DFT results

At the r²SCAN level, Mo Σ7 (321)[-111] symmetric tilt GB (bcc) containing C (minimum-energy interstitial configuration, one solute per 0.93 nm²) (remark: this method missed its lab check) shows an E$_{seg}$ vs. interstitial solute in bulk Mo (E$_{seg}$ < 0: segregation favored) of -1.85 eV.